formula & system & method & remark & minimum Ta-Mo distance [Å] & Q$_{Bader}$ of solute Ta [e] & grain boundary expansion relative to the clean boundary, measured along the boundary normal [Å] \\
\hline
bcc Mo Σ3 (111)[1-10] symmetric tilt GB with Ta at the boundary & on Mo sites, solute coverage 5.82 atoms/nm² & DFT-r2SCAN & the solute's site lies off the boundary plane & 2.68 & 0.64 & 0.07 \\